## bare a-InGaZnO4, surface Zn atom (bonded to 4 O; 1.8 Å below the adsorbate-free surface's top heavy atom) beside reacted AlMe2Cl (split into CH3AlCl (on O) and CH3 (on O)), surface coverage 0.86 nm⁻²
HSE06 ΔSCF on r²SCAN+rVV10 geometries results
remark: its lab check passed, but had no case like this; one small patch, and a learned potential made the glass; other products may be lower
Zn 2p3/2 chemical shift referenced to the substrate's own Zn 2p3/2 line: 0.13 eV

## hydroxylated (0001) surface of wurtzite ZnO with 5.6 bridging OH groups per nm², surface Zn atom (bonded to 4 O, and to Cl of the adsorbate; 1.0 Å below the adsorbate-free surface's top heavy atom) beside the adsorbed product of the step O-H* + MoO2Cl2 → O-MoO2Cl* + HCl, surface coverage 0.92 nm⁻²
HSE06 ΔSCF on r²SCAN+rVV10 geometries results
remark: its lab check passed, but had no case like this; the slab has an unscreened polarization field; the slab's own field lowers the top's lines by roughly 0.2 eV against the substrate's; the product may have lower forms
Zn 2p3/2 chemical shift referenced to the substrate's own Zn 2p3/2 line: 0.44 eV